Computed values

- a-In-Zn-O (cation ratio In:Zn = 5:1), metal with a share of the trapped electrons at an O vacancy holding one H (charge -1; with two electrons trapped on metals): HSE06 on r2SCAN geometries (remark: such values missed their lab check, which had only other elements; a learned potential made the glass; most sites may ionize in a larger cell; some sites aren't minima in HSE06; most sites are probably less stable than at charge +1) absolute value of C_Q(¹¹⁵In), averaged over 21 In-occupied sites 259 MHz, unsigned quadrupolar coupling C_Q of the ¹¹⁵In nucleus, lowest value among 21 sites where the species is In 164 MHz, ¹¹⁵In C_Q magnitude (max. of 21 In sites) 440 MHz, ¹¹⁵In NQCC (C_Q) magnitude scatter (1σ, N = 21 In sites) 73 MHz, mean abs(C_Q) of ¹¹⁵In bonded to 3 O (5 sites) 306 MHz, mean abs(C_Q) of ¹¹⁵In bonded to 4 O (12 sites) 229 MHz
- O_C + H near the 4H-SiC/SiO₂ interface (polar faces), 4.2 Å from the SiO₂/4H-SiC(0001) Si-face interface (interface 1), on the 4H-SiC side: HISS (remark: one site in one model; the same calculation in HSE06 missed its lab check) (+3/+1) charge transition level above the VBM of 4H-SiC 0.37 eV, (+1/0) charge transition level above the VBM of 4H-SiC 3.24 eV, (0/-1) charge transition level above the VBM of 4H-SiC 3.32 eV
- an O vacancy with added NH near the interface of amorphous HfO2 on amorphous SiO2, 1.2 Å into the amorphous HfO2 from interface 1: HSE (remark: one site in one model; the passivant doesn't stay bonded at the defect; this method missed its lab check) a_iso (14N, atom with the most spin, q = +3) 38.8 MHz
- cubic SrTiO₃:Sn (Pm-3m) with Sn_Ti on 3.7% of Ti sites, 6.2×10²⁰ cm⁻³, periodically repeated neutral dopants, lattice constants fixed at the undoped r2SCAN values, no SOC: TASK on r2SCAN geometries (remark: not checked against measurements; forms that distort the whole host were lower) doped-to-undoped conduction band velocity ratio at the filling level for one electron per dopant, corrected for supercell band folding 1.02, retained spectral weight (unfolded conduction band, at the level for 1 electron/dopant) 74 %, proportion of conduction-band wavefunction weight on Sn sites at EF assuming one electron per dopant 0.0 %, contribution of the replaced host atom to the conduction band before doping, at the Fermi level for one electron per dopant 3.6 %
- Si₃Ge (space group P-4m2) in which Ga replaces 0.694% of the Si atoms (2.5×10²⁰ cm⁻³), ordered alloy, periodic neutral dopants, 2Si+2Ge neighbor site, undoped r2SCAN lattice parameters, site sym. mm2, w/o SOC: r²SCAN (remark: not checked against measurements; another form is close in energy, and other methods may prefer it) hole Fermi energy measured down from the top of the valence band 0.155 eV, E_CBM − EF 0.667 eV
- the gas-phase dissociative ionization e⁻ + SbH2(NHtBu) → SbH(NHtBu)⁺ + H + 2 e⁻: ωB97M-V//ωB97X-D3(BJ) (remark: not checked against measurements) thermochemical threshold at 0 K 9.38 eV
- Ga on As's site near the interface of Al2O3 on cation-terminated In0.5Ga0.5As(001), 2.6 Å into the In0.5Ga0.5As from interface 1, the upper cation-terminated (001) face of In0.5Ga0.5As against Al2O3, at a site bonded to 2 Ga + 2 In: HSE (remark: one site in one model; one charge is only metastable; includes a wider rearrangement of the stack; not converged with the cell's size; this method missed its lab check; includes rebonding) ΔQ = (Σ mi ΔR_i²)^½ between charge states 0 and -2 14.1 amu^½ Å
- gas-phase dissociative ionization e⁻ + LaCp2H → LaCp2 + H⁺ + 2 e⁻: r2SCAN-D4//ωB97X-D3(BJ) (remark: not checked against measurements) thermochemical threshold at 0 K 16.37 eV